Simulation summary

1. Ba₃MnO₅ (I4/mcm, #140): DFT-r2SCAN D_calc 5.84 g cm⁻³, ΔE vs. competing phases 44 meV/atom, E_coh 5.27 eV per atom
2. AgZnSiO2(BO3) (I-4): DFT-r2SCAN area-weighted mean surface energy from the Wulff construction 0.57 J/m^2, ECS flatness 1
3. ZrSi (I41/amd), (110) surface: DFT-r2SCAN surface energy 1.63 J/m^2
4. Nb₂CuZn₂Al (Cmcm, #63): DFT-r2SCAN ΔHf -0.29 eV per atom